Calculated properties

crystal	space group	method	result
Al3Ga3S6Te2Se	Cm	HSE06	mean distance from Se to its 2 nearest neighbours 2.322 Å; mean distance from Te to its 2 nearest neighbours 2.523 Å
K2CdGeSe3S	Cm, No. 8	HSE06	mean distance from Se to its 2 nearest neighbours 2.539 Å; mean distance from S to its 2 nearest neighbours 2.411 Å